Computed values

Compound  Symmetry  System  Functional  Remark  Static relative permittivity
Ag2B2TeS2Se  C2, No. 5  -  DFT (PBEsol)  -  13.0
GaAlIn2P3As  Cm, No. 8  -  DFT (PBEsol)  doubtful  13.5
BaS3  Aea2, No. 41  under uniaxial strain of +2.4% in the [010] direction, other dimensions fixed  DFT (PBEsol)  doubtful  9.9
Na3H2F  P-3m1, No. 164  -  DFT (r2SCAN)  -  6.9
TaScSr2O6  I4/m, No. 87  -  DFT (PBEsol)  -  38.1
AgLiSO4  I-4, No. 82  -  DFT (r2SCAN)  -  5.5
Na2KSbS2Se2  Fmm2, No. 42  -  DFT (PBEsol)  -  10.0
BiBa2K2Sb  P-4m2, No. 115  superlattice with a 2 + 2 repeat  DFT (r2SCAN)  -  9.2